Ag5ScZn2 in Amm2, #38; r²SCAN; resistivity–mean free path product along the worst axis 14.0 ×10⁻¹⁶ Ω m²